reaction Ni(tmeda)Cl2* + Al(CH3)2* → Ni(tmeda)Cl* + Al(CH3)2Cl* on Al-terminated NiAl(100), tmeda: tetramethylethylenediamine; r2SCAN+rVV10//rev-vdW-DF2 (remark: this method puts whole depositions too far uphill); reaction energy (each species adsorbed separately) -0.07 eV
In–As bond cleavage in In(OH)2(H2O)-AsH2 (a cluster model of InAs) by OH⁻ in aqueous solution, 4 additional explicit water molecules, 1 M etchant, hydrolysis; ωB97M-V/SMD//B3LYP-D4 (remark: this method missed its lab check; the change with temperature is unreliable; the metal has fewer neighbors than in many solids, so may react far more easily than its film; the metal may hold too few waters; ωB97M-V's barriers on metals are below measured ones); Gibbs energy barrier at 80 °C (largest rise from the reactants or any minimum reached first) 109.8 kJ/mol; log10 of the Eyring rate per bond in s⁻¹ (80 °C, 1 mol/L of etchant) -3.4
5-atom rhenium nucleus on the surface of monolayer MoS2, lowest-energy structure found, unreacted with the surface; PBEsol (remark: the same calculation in r2SCAN+rVV10 missed its lab check; the intact adatom is only metastable; the program warned about an electronic state); binding energy per atom against isolated adatoms (positive if bound) 3.02 eV
bare In0.5Ga0.5As(110) surface, recoil ejection of In from the surface, θ = 25° from the outward normal, φ random over open azimuths, In with 3 In-As surface bonds sitting 0.71 Å beneath the highest atom, E_R = 6.46 eV, 1.46 nm² cell, T = 0 K, one trajectory; r2SCAN molecular dynamics; rise of the In (at 160.41 fs) 3.55 Å; rise of the In (at 194.37 fs) 4.07 Å; rise of the In (at 231.06 fs) 4.55 Å; rise of the In (at 269.48 fs) 5.02 Å
cubic gallium monoarsenide, oxygen-gallium pair (OAs–GaAs), charge -1, Cs symmetry, local vibrational mode: the highest of 2 found about its light atoms; r2SCAN; share of the mode's kinetic energy (on the defect's O) 0.92; share of the mode's kinetic energy (on a Ga 2.02 Å from the defect's O) 0.03; angle of the motion from a ⟨111⟩ direction (for the defect's O) 18 degrees
a-InGaO (In:Ga = 1:5), O atom (bonded to 1 In and 2 Ga at 1.88 to 2.14 Å), pristine, quenched model 7; HSE06 on r2SCAN geometries (remark: such values missed their lab check; a learned potential made the glass); quadrupole coupling C_Q of ¹⁷O 4.73 MHz
hydroxylated monoclinic ZrO2(-111) with 4.5 bridging OH/nm², reaction O-Zr(C5H5)(NMe2)2* → O-ZrH(C5H5)(NMe2)* + MeN=CH2 (β-hydride elimination; following O-H* + ZrCp(NMe2)3 → O-Zr(C5H5)(NMe2)2* + HNMe2; the grafted Zr is bonded to two O of the surface), surface cell area 1.33 nm²; ωB97M-V//r2SCAN+rVV10 (remark: not checked against measurements); reaction energy (to the separated products) 1.81 eV; reaction energy (to the adsorbed products, before desorption) 0.91 eV; desorption energy of the gaseous product 0.90 eV
B diffusion along the coincidence interface of Rh(111) with N-terminated TiN(111), matched at 16:13 surface cells, rotated by 13.9°, TiN strained by -0.4% and -0.4%; RPBE (remark: the same calculation in r2SCAN missed its lab check; an idealized interface); activation energy including any defect formation (along [-101]) 1.12 eV; activation energy including any defect formation (along [1-21]) 1.12 eV; activation energy in the easiest direction minus the bulk's -0.92 eV; activation energy in the easiest direction minus the bulk's, plus the segregation energy -1.10 eV
the gas-phase protolysis SiHCl2I + HI → SiHClI2 + HCl; PBE0-D3(BJ)//ωB97X-D3(BJ) (remark: the same calculation in ωB97M-V missed its lab check on activation energies); activation enthalpy at 298 K (from separated reactants, singlet path) 141.4 kJ/mol
wurtzite AlN (P63mc), Sc on Al's site next to a vacancy of N, charge +3, atom: Al with 4 N at 1.82 to 2.14 Å and 3 Al at 2.61 to 2.62 Å, 2.7 Å from the defect; HSE06 ΔSCF on r2SCAN geometries (remark: such values missed their lab check, which had only other elements); core-level Al 2p binding-energy shift (relative to the perfect crystal) 1.78 eV
reaction Rh(CH2CHCH2)(CO)2* + O* → Rh(CO)2* + CH2CHCH2O* on the Rh(111) surface; harmonic transition-state theory on r2SCAN+rVV10//rev-vdW-DF2 (remark: the same calculation in rev-vdW-DF2 missed its lab check on barriers; a ligand is bound by another atom than usual; the saddle is only one stage's, and another may be higher; DFT didn't follow the whole path; the slab's lower magnetic state isn't used); log10 of the backward rate constant in s⁻¹ (300 °C, per site at unit coverages) 3.3
rock salt ZnO with Ca on 41.7% of the cation sites, stress-free, one quasi-random Zn28Ca20O48 cell; r2SCAN (remark: not checked against measurements); lattice constant a 4.518 Å
V-doped InGaZnO4 (R3m, 11.1% of Zn sites substituted, 1.4×10²¹ cm⁻³), crystal with separate Ga and Zn layers, neutral dopants in a periodic supercell, undoped r2SCAN lattice parameters, without SOC; r2SCAN (remark: not checked against measurements); Fermi level above the conduction band edge (undoped host with as many electrons in rigid bands) 1.338 eV; density of states at the Fermi level (undoped host with as many electrons in rigid bands) 2.1e+21 per eV per cm³
wurtzite zinc monoxide, rhenium replacing zinc (ReZn), N↑ − N↓ equivalent to 1 μB at q = +4 and 2 μB at q = +3; r2SCAN (remark: an unsure charge correction; one charge would lose its carrier to a band; such barriers missed their lab check, and real ones can be far lower); classical capture barrier from the configuration-coordinate curves (hole capture at charge +3) 0.60 eV
SiH2Cl adsorbed on Si-terminated tetragonal MoSi2(112) precovered with 3.6 (Cp) per nm², 1.65 nm² surface supercell; rev-vdW-DF2 (remark: the search may have missed a lower arrangement of the layer); shortest bond from adsorbate Si to surface Si 2.38 Å; longest Si-H bond length within the adsorbate 1.49 Å; Si-Cl bond length within the adsorbate 2.10 Å
zinc-blende GaP (F-43m), Si on Ga's site next to a vacancy of P, charge 0, atom: Si with 3 P at 2.32 to 2.35 Å, part of the defect; r2SCAN (remark: the vacancy's electrons may be shared out unevenly); Bader charge of Si (ground state) 1.02 e